1. Sc3CuSiSe7 (space group P63): PET-MAD-S 1.6+D3(BJ) (machine-learned potential) formation energy -1.31 eV/atom
2. rhombohedral ZnInAsTe (space group R3m): DFT (PBEsol) formation energy -0.29 eV/atom
3. hexagonal Cs2NaP (space group P63/mmc): HSE06 hybrid DFT (remark: doubtful: it relaxed to a cell whose proportions differ from the given one's by over 8%) formation energy -0.24 eV/atom
4. tetragonal V3Zn2 (space group I4/mmm): r2SCAN meta-GGA formation energy -0.05 eV/atom
5. tetragonal Al4GaAs5 (space group I-4): PBEsol+D3 formation energy -0.42 eV/atom
6. tetragonal Pt5CdSi (space group P4/mmm): PET-OMat-S (machine-learned potential) formation energy -0.43 eV/atom
7. cuprokalininite (CuCr2S4), I41/amd before relaxation: DFT-LDA (remark: doubtful: it includes the strain energy of another functional's geometry) formation energy -0.70 eV/atom
8. orthorhombic Hf2V2SiGe (space group Cmcm): DFT (PBEsol) formation energy -0.71 eV/atom
9. tetragonal ZnY2GeN4 (space group I-42m): DFT (PBEsol) formation energy -0.81 eV/atom
10. tetragonal Zr8NiPdGa2 (space group P422): MACE-MPA-0 (machine-learned potential) formation energy -0.42 eV/atom
11. trigonal WSSe (space group P3m1): rev-vdW-DF2 formation energy -0.75 eV/atom
12. cubic MgAlBr6 (space group Fm-3m): MACE-MPA-0 (machine-learned potential) formation energy -1.02 eV/atom